1. Si(100)-(2×1) slab fully H-capped at the dimers, one H per dimer atom, etch step (*Si)2(*SiH)Si(OH) + H2O(g) → (*Si)2Si(OH)2 + *SiH2 (H2O breaking the Si-Si dimer bond), surface area of 1.18 nm² per cell: transition-state theory on rev-vdW-DF2//r2SCAN+rVV10 (remark: r2SCAN+rVV10 missed its lab check on barriers) log10 of the rate per empty site in s⁻¹ for gas-phase reactant at 1 Torr crossing the barrier at 25 °C -13.1, log10 of the rate per empty site in s⁻¹ for gas-phase reactant at 1 Torr crossing the barrier at 250 °C -6.5, log10 of the rate per empty site in s⁻¹ for gas-phase reactant at 1 Torr crossing the barrier at 600 °C -2.9, log10(k/s⁻¹) from the adsorbed state at 25 °C -9.1, log10(k/s⁻¹) from the adsorbed state at 250 °C -0.1, log10(k/s⁻¹) from the adsorbed state at 600 °C 4.7
2. α-cristobalite SiO₂(101) with an F coverage of 4.9 nm⁻², ligand transfer F* + SiCl4 → Cl* + SiFCl3, which hands Cl to a top Si atom (originally bonded to 3 O and 1 F), surface area of 1.63 nm² per cell: transition-state theory on HSE06-D3(BJ)//r2SCAN+rVV10 (remark: r2SCAN+rVV10 missed its lab check on barriers) log10 of the rate per empty site in s⁻¹ for gas-phase reactant at 1 Torr crossing the barrier at 150 °C -20.2, log10 of the rate per empty site in s⁻¹ for gas-phase reactant at 1 Torr crossing the barrier at 250 °C -16.2, log10 of the rate per empty site in s⁻¹ for gas-phase reactant at 1 Torr crossing the barrier at 350 °C -13.4, log10(k/s⁻¹) from the adsorbed state at 150 °C -13.7, log10(k/s⁻¹) from the adsorbed state at 250 °C -8.9, log10(k/s⁻¹) from the adsorbed state at 350 °C -5.6